First-principles data

MACE-MPA-0 (machine-learned potential) run on YPd5Al2 (space group I4/mmm), (100) surface, 10.2 Å film finished: surface energy γ = 1.36 J m⁻²